First-principles data

formula  symmetry  theory  remark  result
O6 Sb1 Sr2 Y1  P2₁/c  r²SCAN  -  computed E_gap 4.8 eV
TaO₂(100)/Cu(111) junction  -  r2SCAN+rVV10  -  ideal work of separation 1.09 J m⁻²; shortest distance across the interface 2.04 Å; Φ(TaO₂) − Φ(Cu) -0.620 eV
SrBi₂O₄(100)/hexagonal BN(0001) heterostructure  -  r2SCAN+rVV10 with HSE06 band edges  -  hole barrier from SrBi₂O₄ into BN 1.32 eV; electron barrier from BN into SrBi₂O₄ -0.662 eV
InVO₄(010)/TiO₂(110) [P4₂/mnm] heterostructure  -  r2SCAN+rVV10 with HSE06 band edges  -  hole barrier from InVO₄ into TiO₂ -2.47 eV; electron barrier from TiO₂ into InVO₄ -1.20 eV
HgCdTe₂(001) [zincblende (100)] with a V₃B₂(100) overlayer  -  r2SCAN+rVV10 with HSE06 band edges  this method failed a lab check: a barrier's change between two metals on one substrate  n-type SBH -0.126 eV; p-type SBH 0.558 eV
ScNi₂(111)/Pr(0001) junction  -  r2SCAN+rVV10  -  ideal work of separation 3.28 J m⁻²; shortest distance across the interface 2.57 Å; Φ(ScNi₂) − Φ(Pr) 1.36 eV
CuGaO₂(011̄2)/InGaAs₂(100) [zincblende (110)] heterostructure, lattice match 2  -  r2SCAN+rVV10 with HSE06 band edges  -  hole barrier from CuGaO₂ into InGaAs₂ -0.791 eV; electron barrier from InGaAs₂ into CuGaO₂ 1.09 eV
Ir(001) on top of WO₃(1̄01) (monoclinic tungsten trioxide type)  -  r2SCAN+rVV10  -  interface spacing 1.57 Å